We ran HSE06+SOC on SrSbSe2F (P4/nmm) and found that its undoped carriers of each sign (300 K) is 3.4e+18 per cm³, its undoped carriers of each sign (600 K) is 1.4e+19 per cm³ and its undoped carriers of each sign (900 K) is 3.1e+19 per cm³. When calcium triphosphide (CaP3) (P-1) is calculated with HSE06+SOC, the undoped carriers of each sign (300 K) is 8.2e+15 per cm³, the undoped carriers of each sign (600 K) is 6.4e+17 per cm³ and the undoped carriers of each sign (900 K) is 3.8e+18 per cm³. When Cu3POSe3 (Cm) is calculated with HSE06+SOC, the undoped carriers of each sign (600 K) is 1e+14 per cm³ and the undoped carriers of each sign (900 K) is 1.5e+16 per cm³. When ordered Bi2Se0.5S2.5 (C2/m) is calculated with HSE06+SOC, the undoped carriers of each sign (300 K) is 4.6e+15 per cm³, the undoped carriers of each sign (600 K) is 1.2e+18 per cm³ and the undoped carriers of each sign (900 K) is 1.1e+19 per cm³. We ran HSE06+SOC on HgCd3O4 (Pmn21) and found that its undoped carriers of each sign (300 K) is 1.3e+14 per cm³, its undoped carriers of each sign (600 K) is 1e+17 per cm³ and its undoped carriers of each sign (900 K) is 1.3e+18 per cm³. When AgCuIn2Te4 (I-4) is calculated with HSE06+SOC, the undoped carriers of each sign (600 K) is 6e+15 per cm³ and the undoped carriers of each sign (900 K) is 1.4e+17 per cm³. When Pd5GaP (P4/mmm) is calculated with r2SCAN+SOC (remark: The undoped crystal's own electrons and holes change the coefficient by 10 μV/K or more up to 10²⁰ per cm³ at 300 K, up to 10²¹ at 600 K and up to 10²¹ at 900 K, and the second set's often at heavier doping and lower temperature too. Those values, of which some even have their sign reversed, hang on the overlap, and on giving electrons and holes the same relaxation time. r2SCAN can close a real gap), the undoped carriers of each sign (300 K) is 1.7e+21 per cm³, the undoped carriers of each sign (600 K) is 1.7e+21 per cm³ and the undoped carriers of each sign (900 K) is 1.8e+21 per cm³. We ran HSE06+SOC on barium ditelluride (BaTe2) (I4/mcm) and found that its undoped carriers of each sign (600 K) is 2.5e+15 per cm³ and its undoped carriers of each sign (900 K) is 1.6e+17 per cm³. We ran HSE06+SOC on cooperite (platinum(II) sulfide) and found that its undoped carriers of each sign (900 K) is 1.2e+16 per cm³. We ran HSE06+SOC on hafnium silicon telluride (HfSiTe) (P4/nmm) and found that its undoped carriers of each sign (300 K) is 8.8e+20 per cm³, its undoped carriers of each sign (600 K) is 9.1e+20 per cm³ and its undoped carriers of each sign (900 K) is 9.5e+20 per cm³. We ran r2SCAN+SOC on SrS2 (I4/mcm) and found that its undoped carriers of each sign (900 K) is 4.6e+15 per cm³. We ran r2SCAN+SOC on HgZnSeS (R3m) (remark: The undoped crystal's own electrons and holes change the coefficient by 10 μV/K or more up to 10¹⁸ per cm³ at 600 K and up to 10¹⁹ at 900 K, and the second set's often at heavier doping and lower temperature too. Those values hang on the gap, and on giving electrons and holes the same relaxation time. r2SCAN usually makes a gap too narrow. HSE06 gives these bands a gap of 1.18 eV) and found that its undoped carriers of each sign (600 K) is 3.5e+16 per cm³ and its undoped carriers of each sign (900 K) is 5.3e+17 per cm³.